Simulation summary

[GGA-PBE] Sn4SSeTe2 [C2/m, No. 12]: E_form = -0.3 eV atom⁻¹
[GGA-PBEsol] LaYAl2O6 [P-3m1]: E_form = -3.2 eV atom⁻¹
[GGA-PBE] ScGaO3 [P3m1, No. 156] (remark: doubtful: it includes the strain energy of another functional's geometry): E_form = -2.5 eV atom⁻¹
[PET-MAD-S 1.6 (machine-learned potential)] Pb3HgS4 [R-3m]: E_form = -0.5 eV atom⁻¹